DFT results

compound	symmetry	system	method	remark	result
wurtzite AlN	P63mc	interstitial Ta, with the pure elements as reservoirs	r2SCAN with HSE06 band edges	a lower state may be missing; an unsure finite-size correction; not checked against measurements	defect formation enthalpy with the Fermi energy at midgap 9.72 eV; preferred defect charge q with the electron chemical potential at mid-gap 3 e
amorphous In-Ga-Zn-O (In:Ga:Zn = 10:1:1)	-	O atom (bonded to 3 In and 1 Zn; 3.27 Å from the defect) at an O vacancy holding one H (charge +1; as H on metal; the missing O was bonded to 3 In; nearest metals In at 2.1 Å, In at 2.3 Å, In at 2.4 Å, In at 2.9 Å and Zn at 3.2 Å)	r2SCAN	not checked against measurements; a learned potential made the glass; without the cell's charged background, about 0.2 eV higher per unit of positive charge; with the core hole its sign may differ	initial-state O 1s core-level shift (CLS) from the mean O binding energy in the defect-free film 0.48 eV; defect-induced initial-state shift in the O 1s binding energy of the same atom 0.16 eV
tetragonal polymorph of ZrO₂ (P42/nmc) with 3.12% of its cation sites taken by Sr and 3.12% by Mo	-	stress-free, one quasi-random Zr30SrMoO64 cell	r2SCAN	the same calculation in r2SCAN+rVV10 missed its lab check	⟨ε^S⟩, static relative permittivity 45.4; ε_min^S (static, smallest principal value) 20.3; middle eigenvalue of the static dielectric tensor at fixed strain 53.6; largest eigenvalue of the static dielectric tensor at fixed strain 62.2
amorphous SiO₂ surface with an OH density of 4.1 nm⁻²	-	bis(cyclopentadienyl)cobalt adsorbed on a full inhibitor layer of bis(dimethylamino)dimethylsilane (bound by SiMe2(NMe2)2 + H* → SiC4H12N* + C2H7N; 2.1 per nm²), less one molecule per cell,, 1.45 nm² cell	r2SCAN+rVV10	one patch of a glass that a learned potential made; the reference layer relaxed to a lower form; the slab has a lower form	nearest-neighbor distance from the molecule's H to surface O 2.38 Å; vertical distance of the precursor's Co above the undisturbed layer's highest heavy atom -0.3 Å; net Bader charge of the adsorbed molecule 0.01 e